Computed values

We ran r²SCAN+rVV10 on rescaled rev-vdW-DF2 geometries on interstitial B in the Al(111) subsurface (2.0 B atoms/nm², lowest-energy site 2.15–4.3 Å below the surface) (remark: the same calculation in rev-vdW-DF2 missed its lab check on pure metals; reference state: a whole plane shifted sideways, so it may depend on the slab's size) and found that its energy with respect to surface-adsorbed B is -0.35 eV.